First-principles data

monoclinic AlBiO2 (No. 12) by DFT-r2SCAN => average distance from the O site to its 3 nearest neighbors 1.998 Å
monoclinic CsRb2Ir3O6 (No. 8) by DFT-HSE06 => average distance from the O site to its 3 nearest neighbors 2.094 Å